First-principles data

InP(001)-(2×2), H-covered, reaction InCH3(g) + H* → InH(CH3)* (insertion in a surface bond) at a surface P atom, one H adsorbed on each dimer, 1.39 nm² slab cell | r2SCAN+rVV10 | d(In-P) of the new bond, product 2.66 angstrom | d(In-H) of the new bond, product 1.71 angstrom